Calculated properties

Formula  Symmetry  System  Method  Result
SrSbAs2  C2/m  -  HISS  conduction-band effective mass 0.30 m₀
BeCd3S2Se2  R3m  (10-10) in-plane biaxial strain of +1%  RS-DDH  calculated band gap Eg 1.88 eV
B4P2AsSb  P3m1  -  GGA-PBEsol  B0 140 GPa
CsTl2NbSe4  I-42m  in the RbTl2NbSe4 lattice  HSE  calculated direct gap Eg,dir 2.759 eV